First-principles data

HSE06 gives an Os atom occupying a Ga lattice site (Os_Ga) in CuAu-type In0.5Ga0.5As (an ordered alloy, in its lowest form at each charge) (remark: not checked against measurements) a change in charged-state formation energy at EF = VBM, q = +1, hydrostatic ΔV/V = -1.5% of -14 meV, a change in charged-state formation energy at EF = VBM, q = +1, hydrostatic ΔV/V = +1.5% of 14 meV, a ΔE_form (-2% biaxial strain, (001) plane, q = +1, EF at VBM) of 40 meV, a ΔE_form (+2% biaxial strain, (001) plane, q = +1, EF at VBM) of 1 meV, a formation energy at -1% strain under uniaxial stress along [100] (tetragonal axes) relative to the unstrained crystal, charge state +1, Fermi level at the valence band maximum of 48 meV and a formation energy at +1% strain under uniaxial stress along [100] (tetragonal axes) relative to the unstrained crystal, charge state +1, Fermi level at the valence band maximum of 26 meV.
r2SCAN predicts that an O atom (bonded to 3 Ga; 3.64 Å from the defect) at interstitial H (charge +1; as a hydroxyl; nearest metals Ga at 2.3 Å, Ga at 2.5 Å, Ga at 2.6 Å, Ga at 3.0 Å and Ga at 3.2 Å) in amorphous In-Ga oxide (In:Ga = 1:5) (remark: such values missed their lab check; a learned potential made the glass) has a ¹⁷O quadrupole coupling constant (C_Q) of 6.12 MHz and a η (EFG) of 0.25.
r2SCAN gives cubic SiC (3C, F-43m) doped with 7.6×10²⁰ cm⁻³ Zn (1.56% of the Si sites) (periodic array of neutral dopants, at the undoped r2SCAN lattice, no spin-orbit coupling) (remark: not checked against measurements; the valence band edge is ill-defined) a computed mean in-gap impurity-band position ⟨EIB⟩ − E_VBM (majority spin) of 0.06 eV, a computed lower edge of the spin-up (majority) impurity band in the bandgap relative to EV of -0.01 eV, a computed top of the majority-spin in-gap impurity band relative to the VBM of 0.14 eV, a filling fraction of the dopant-induced majority-spin band in the gap of 100 %, a proportion of the impurity-induced majority-spin gap states residing on zinc of 9 % and a proportion of the impurity-induced majority-spin gap states on the zinc atom's nearest neighbours of 25 %.
PBEsol gives the band of the O-H stretch of weakly hydrogen-bonded OH bonded to Si (the higher in wavenumber of 2 such; one mode per cell) at the reacting site before the step Hf-O-H* + TiCl4 → Hf-O-TiCl3* + HCl (earlier: HfCl4 binds at O-H and loses Cl as HCl, then H2O replaces the grafted group's Cl with OH, releasing HCl (three times)) on (101) surface of α-cristobalite SiO2 with 4.9 Q³ silanols/nm² (1.6 nm² cell) an average length of the stretching bonds of 0.978 Å.
HSE06 predicts that a Ge atom (bonded to 1 H at 1.51 Å, 1 O at 1.76 Å and 2 Ge at 2.43 to 2.45 Å; 0.9 Å into the Ge from the interface) in a stack of Ge(001)–GeO2 interface (remark: one small model of the interface) has a q_Ge (IAO, ground state) of 0.62 e.
PBEsol + non-self-consistent spin-orbit coupling on rescaled r2SCAN geometries predicts that a suspended 0.81 nm diameter [0001]-oriented nanowire of trigonal Pt2Al3 intermetallic (P-3m1) (17 atoms per repeat, as Al10Pt7, 300 K, current along the wire) (remark: not checked against measurements) has a ballistic Landauer conductance of 3.38 G₀, a ballistic electrical conductance divided by cross-section area of 0.504 ×10¹⁵ S/m², an area-normalized ballistic conductance relative to bulk of 1.65 and a σ/σ_bulk (same constant τ) of 0.817.
r2SCAN predicts that an H atom (neighbours Ga at 1.58 Å (which has 2 O), Ga at 1.90 Å (4 O); nearest O at 2.23 and 2.49 Å) at an O vacancy with one H 2.3 Å away (charge -1; as H on metal; the missing O was bonded to 3 Ga; the metals nearest to the vacant site are Ga at 1.0 Å, Ga at 1.7 Å, Ga at 3.0 Å, Ga at 3.5 Å and Ga at 3.6 Å) in amorphous Ga2O3 (remark: such values missed their lab check, which had only other elements; a learned potential made the glass; metals trap two of the electrons; includes a lasting rearrangement of the glass) has a ²H quadrupole coupling constant C_Q of 0.091 MHz and a η (EFG) of 0.13.
PBEsol predicts that the band of the antisymmetric C-H stretch of CH3 bonded to Ru and Si (2 modes per cell) at the reacting site before the step SiMe3* → SiMe2* + Me* (earlier: SiMe3(NMe2) dissociates at its bond to NMe2) on uncovered (0001) face of ruthenium (1.0 nm² cell) (remark: such values missed their lab check in r2SCAN+rVV10) has a harmonic band position averaged over modes with intensities as weights of 3042 cm-1.